NbVS4 [C2/m] was studied in HSE06+D3(BJ) (remark: doubtful: it includes the strain energy of another functional's geometry), where its E_f equals -1.20 eV atom⁻¹.

Cu2ZnI4 [I-42m] was studied in DFT-HSE06, where its E_f equals -0.61 eV atom⁻¹.

Mn4GeS8 [F-43m] was studied in DFT-PBEsol, where its E_f equals -0.63 eV atom⁻¹.

Al4P2BiAs [I-4] was studied in rSCAN, where its E_f equals -0.49 eV atom⁻¹.

Hf2TaRu [P4/mmm] was studied in DFT-r2SCAN, where its E_f equals -0.35 eV atom⁻¹.

Within DFT-HSE06, BeHgS2 [R3m] is found to have an E_f of -0.56 eV atom⁻¹.

Within DFT (LDA), CaCu2As2 [P-3m1] (remark: doubtful: it includes the strain energy of another functional's geometry) is found to have an E_f of -0.43 eV atom⁻¹.

cubic Rb3Bi was studied in r2SCAN+SOC (remark: doubtful: it includes the strain energy of another functional's geometry), where its E_f equals -0.45 eV atom⁻¹.